DFT results

Compound; Space group; lab value; Theory; Remark; Formation energy per atom [eV per atom]
tin cadmium selenide Sn4CdSe5; I4/m; -; LDA; -; -0.43
La2PtTe; R-3m; -; PBEsol; -; -1.30
titanium tantalum niobium germanide TiTaNb2Ge2; P4mm; -; LDA; -; -0.44
Al5As2Sb3; Imm2; -; rev-vdW-DF2; doubtful: it includes the strain energy of another functional's geometry; -0.28
silicon(IV) oxide; P1; SiO2 (phase not stated): formation enthalpy = -910.9 kJ/mol, or -3.147 eV/atom (298.15 K, solid); PBEsol; -; -2.82
scandium hafnium zirconium phosphide Sc3HfZr2P6; C2/m; -; r²SCAN+D3(BJ)+SOC; doubtful: it includes the strain energy of another functional's geometry; -1.66
vanadium(V) sulfide; P2_1/m; -; PET-MAD-S 1.6+D3(BJ) (machine-learned potential); -; -0.71
Sr6SeSTe4; C2/m; -; rMS-RPBEl; doubtful: it includes the strain energy of another functional's geometry; -1.88
Zr3N4; Pnma; -; r²SCAN+SOC; doubtful: it includes the strain energy of another functional's geometry; -1.81
Ru2TiAl3; Amm2; -; r²SCAN; -; -0.67
niobium tungsten molybdenum carbide NbW2Mo2C5; P3m1; -; PBEsol; -; -0.23
AlGaS2Te; Cc; -; r²SCAN+D4; -; -0.90
defect chalcopyrite cadmium selenogallate; -; -; PET-OMat-S (machine-learned potential); -; -0.62
cesium calcium selenide Cs2CaSe2; Ibam; -; PET-OMAD-S (machine-learned potential); -; -1.43
BaLaCa2Pt; P4/mmm; -; r²SCAN; -; -0.51
lanthanum mercury sulfide LaHgS2; Pmma; -; HSE06; -; -1.14